DFT results

formula, case, theory, remark, adsorbate-induced vacuum level shift relative to the adsorbate-free surface [eV]
α-cristobalite SiO2(101) with 4.9 single silanols per nm², "adsorbed product of the step O-SiH2(SiH3)* + O3 → O-SiH(SiH3)(OOOH)* (earlier: Si3H8 binds at O-H and loses SiH3 as SiH4), coverage 0.61 per nm²", r2SCAN on r2SCAN+rVV10 geometries, the product may have lower forms, 0.06
"HfO2(001) (monoclinic, hydroxylated, bridging OH at 7.6 nm⁻²)", "adsorbed product of the step O-H* + AlCl3 → O-AlCl2* + HCl, 0.95 nm⁻² coverage", r2SCAN on r2SCAN+rVV10 geometries, the product may have lower forms, 0.86